DFT results

## rhombohedral ZnPd₄Sc₂Y (space group R3̄m, no. 166), (112̄0) surface, t_film = 6.8 Å
HSE06 hybrid DFT results
DOS near EF (about ±0.2 eV): 0.475 states/eV per atom

## tetragonal IrBa₂O₄ (space group I4/mmm, no. 139)
DFT-LDA results
DOS near EF (about ±0.2 eV): 0.547 states/eV per atom

## Ca2Au2PSb (space group P3m1)
DFT (PBEsol) results
DOS near EF (about ±0.2 eV): 0.123 states/eV per atom
polycrystalline shear modulus in the Voigt-Reuss-Hill approximation: 30.83 GPa
Young's modulus (Voigt–Reuss–Hill average): 79.01 GPa
elastic stiffness coefficient c11: 148.7 GPa
elastic stiffness coefficient c12: 83.92 GPa
elastic stiffness coefficient c13: 29.76 GPa

## monoclinic IrNa₂O₄ (space group C2/m, no. 12), (0 0 1) surface, t_film = 10.4 Å
DFT (PBEsol) results
DOS near EF (about ±0.2 eV): 0.602 states/eV per atom
spin polarization P close to the Fermi level: 89.68 %
maximum site-projected spin moment: 0.455 μB

## rhombohedral ReLiO₃ (space group R3c, no. 161), (112̄0) surface, t_film = 10.1 Å
DFT (PBEsol) results
DOS near EF (about ±0.2 eV): 0.431 states/eV per atom

## La2PtAs2 (space group P63/mmc)
r²SCAN+D3(BJ)-ATM+SOC results
DOS near EF (about ±0.2 eV): 0.138 states/eV per atom

## tetragonal Ni₃Fe₂Mn (space group P4/nmm, no. 129), (1 0 0) surface, t_film = 5.2 Å
DFT (PBEsol) results
DOS near EF (about ±0.2 eV): 1.266 states/eV per atom
spin polarization P close to the Fermi level: -34.21 %
maximum site-projected spin moment: 3.802 μB

## Ba4GaO (space group Pmn21), (110) surface, 12.4 Å film
r2SCAN meta-GGA results
DOS near EF (about ±0.2 eV): 0.858 states/eV per atom